Simulation summary

amorphous Co61Si19B11Cu9 was studied in r2SCAN (remark: a learned potential made the glass), where its gravimetric density equals 7.646 g/cm³, its average CN equals 11.9, its mean nearest-neighbour bond distance equals 2.449 angstrom and its formation energy E_f equals -0.0565 eV/atom.
Within r2SCAN+rVV10, aluminum barium zinc silicon oxide glass (Al0.36Ba0.25Zn0.25Si0.14O1.32) (remark: a learned potential made the glass) is found to have a gravimetric density of 4.140 g/cm³, a Young's modulus (Y) of 70.6 GPa, a mean coordination of the cations of 4.84, a mean nearest-neighbour bond distance of 2.173 angstrom and a formation energy E_f of -2.85 eV/atom.
aluminum hafnium zirconium silicon oxide glass (Al0.41Hf0.22Zr0.21Si0.16O1.795) was studied in r2SCAN+rVV10 (remark: a learned potential made the glass), where its gravimetric density equals 5.137 g/cm³, its Young's modulus (Y) equals 133 GPa, its mean coordination of the cations equals 5.28, its mean nearest-neighbour bond distance equals 1.949 angstrom and its formation energy E_f equals -3.37 eV/atom.
Within r2SCAN+rVV10, aluminum niobium hafnium oxide glass (Al0.66Nb0.27Hf0.07O1.805) (remark: a learned potential made the glass) is found to have a gravimetric density of 4.389 g/cm³, a Young's modulus (Y) of 131 GPa, a mean coordination of the cations of 5.16, a mean nearest-neighbour bond distance of 1.896 angstrom and a formation energy E_f of -3.14 eV/atom.
non-crystalline Al0.43Si0.31B0.21P0.05O1.71 was studied in r2SCAN+rVV10 (remark: a learned potential made the glass), where its gravimetric density equals 2.411 g/cm³, its Young's modulus (Y) equals 74.1 GPa, its mean coordination of the cations equals 3.89, its mean nearest-neighbour bond distance equals 1.649 angstrom and its formation energy E_f equals -2.92 eV/atom.
amorphous Ta65Zr27La8 oxide was studied in r2SCAN+rVV10 (remark: a learned potential made the glass), where its gravimetric density equals 7.194 g/cm³, its Young's modulus (Y) equals 102 GPa, its mean coordination of the cations equals 6.08, its mean nearest-neighbour bond distance equals 2.072 angstrom and its formation energy E_f equals -3.25 eV/atom.
Within r2SCAN, Ni-Ti glass (38 at.% Ti, balance Ni) (remark: a learned potential made the glass) is found to have a gravimetric density of 7.159 g/cm³, an average CN of 12.3, a mean nearest-neighbour bond distance of 2.619 angstrom and a formation energy E_f of -0.319 eV/atom.
tantalum hafnium zirconium titanium oxide glass (Ta0.75Hf0.1Zr0.08Ti0.07O2.375) was studied in r2SCAN+rVV10 (remark: a learned potential made the glass), where its gravimetric density equals 7.363 g/cm³, its Young's modulus (Y) equals 91.4 GPa, its mean coordination of the cations equals 5.73, its mean nearest-neighbour bond distance equals 1.988 angstrom and its formation energy E_f equals -3.15 eV/atom.
Within r2SCAN, Co-Y-B glass (18 at.% Y and 12 at.% B, balance Co) (remark: a learned potential made the glass) is found to have a gravimetric density of 7.170 g/cm³, an average CN of 11.7, a mean nearest-neighbour bond distance of 2.631 angstrom and a formation energy E_f of -0.0146 eV/atom.
Zr-Cu glass (36 at.% Cu, balance Zr) was studied in r2SCAN (remark: a learned potential made the glass), where its gravimetric density equals 7.092 g/cm³, its average CN equals 12.2, its mean nearest-neighbour bond distance equals 2.993 angstrom and its formation energy E_f equals -0.0116 eV/atom.
Within r2SCAN+rVV10, Se-As-In-Sb glass (25 at.% As, 14 at.% In and 10 at.% Sb, balance Se) (remark: a learned potential made the glass) is found to have a gravimetric density of 5.069 g/cm³, a Young's modulus (Y) of 22.7 GPa, an average CN of 3.00, a mean nearest-neighbour bond distance of 2.604 angstrom and a formation energy E_f of -0.230 eV/atom.
Within r2SCAN+rVV10, gallium silicon zinc oxide glass (Ga0.51Si0.3Zn0.19O1.555) (remark: a learned potential made the glass) is found to have a gravimetric density of 4.237 g/cm³, a Young's modulus (Y) of 91.2 GPa, a mean coordination of the cations of 4.32, a mean nearest-neighbour bond distance of 1.836 angstrom and a formation energy E_f of -2.25 eV/atom.